First-principles data

r2SCAN+rVV10 shifted to the HSE06 gap predicts that MnBi6Te10 (R-3m) has a static index of refraction (electronic only) of 4.79, an optical dielectric constant of 22.9, a refractive index at 589 nm of 6.56, a birefringence in the long-wavelength limit of 0.153, a birefringence at 589 nm of 0.340 and a direct absorption onset at α = 1 μm⁻¹ of 1.16 eV.
r2SCAN shifted to the HSE06 gap predicts that RhAgS2 (P2_1/m) has a static index of refraction (electronic only) of 3.24, an optical dielectric constant of 10.5, a refractive index at 589 nm of 4.20, a birefringence in the long-wavelength limit of 0.020, a birefringence at 589 nm of 0.356 and a direct absorption onset at α = 1 μm⁻¹ of 1.96 eV.